DFT results

According to B2GP-PLYP-D3(BJ)//ωB97X-D3(BJ), cleavage of the SiBrI–Br bond in gas-phase SiBr2I (remark: not checked against measurements) has a bond dissociation energy at 0 K of 2.26 eV. According to B2GP-PLYP-D3(BJ)//ωB97X-D3(BJ), the gas-phase dissociation SiCl3(OtBu) → SiCl3 + OtBu (remark: not checked against measurements) has a bond dissociation energy at 0 K of 5.13 eV. At the PBE0-D3(BJ)//ωB97X-D3(BJ) level, the gas-phase dissociation ZnMe(iPr) → Zn(iPr) + CH3 (remark: not checked against measurements) shows a bond dissociation energy at 0 K of 2.89 eV. According to ωB97M-V//ωB97X-D3(BJ), the gas-phase dissociation PH2(SiMe3) → PH2 + SiMe3 (remark: not checked against measurements) has a bond dissociation energy at 0 K of 3.29 eV. At the ωB97M-V//ωB97X-D3(BJ) level, cleavage of the HfCl3–F bond in gas-phase HfFCl3 (remark: not checked against measurements) shows a bond dissociation energy at 0 K of 6.85 eV. At the ωB97M-V//ωB97X-D3(BJ) level, cleavage of the NBr–O bond in gas-phase BrNO (remark: not checked against measurements) shows a bond dissociation energy at 0 K of 5.44 eV. At the B2GP-PLYP-D3(BJ)//ωB97X-D3(BJ) level, the gas-phase dissociation CH2FCl → CH2Cl + F (remark: not checked against measurements) shows a bond dissociation energy at 0 K of 4.59 eV. At the CCSD(T)//ωB97X-D3(BJ) level, the gas-phase dissociation AlH3(py) → AlH3 + pyridine (py: pyridine) (remark: not checked against measurements) shows a bond dissociation energy at 0 K of 1.28 eV. According to ωB97M-V//ωB97X-D3(BJ), the gas-phase dissociation SeCl(OiPr) → SeCl + OiPr (remark: not checked against measurements) has a bond dissociation energy at 0 K of 2.36 eV. At the ωB97M-V//ωB97X-D3(BJ) level, the gas-phase dissociation BMe2Br → BMe2 + Br (remark: not checked against measurements) shows a bond dissociation energy at 0 K of 4.56 eV. According to ωB97M-V//ωB97X-D3(BJ), Sn(NCO)4 → Sn(NCO)3 + NCO (gas phase) (remark: not checked against measurements) has a bond dissociation energy at 0 K of 3.57 eV. According to B2GP-PLYP-D3(BJ)//ωB97X-D3(BJ), the gas-phase dissociation TaFCl → TaF + Cl (remark: not checked against measurements; a ground state's spin is unsure; spin-contaminated) has a bond dissociation energy at 0 K of 5.05 eV.